First-principles data

Ta on B's site in cubic BAs in F-43m was studied in DFT-r2SCAN, where its closest tantalum–boron distance, charge state -1 equals 2.13 Å, its Ta off-site displacement, q = -1 equals 2.01 Å, its closest tantalum–boron distance, charge state -2 equals 2.11 Å and its Ta off-site displacement, q = -2 equals 2.05 Å.